RPBE run on CdTe (space group #216), under negative hydrostatic pressure (remark: not checked against measurements; in r2SCAN an instability sets in before the peak) finished: ideal hydrostatic tensile strength (first peak of the true stress) = 4.55 GPa, engineering mean linear strain at the peak stress = 14 %
RPBE run on GeTe (space group #160), polar rhombohedral structure, in hydrostatic tension (remark: not checked against measurements; the functionals may not fail in the same way) finished: ideal hydrostatic tensile strength (first peak of the true stress) = 0.91 GPa, engineering mean linear strain at the peak stress = 3 %